Simulation summary

| Crystal | Space group | Case | Functional | Electron work function [eV] |
|---|---|---|---|---|
| CaMgIn(001) slab | Pnma | 17.5 Å thick | DFT (PBEsol) | 3.21 |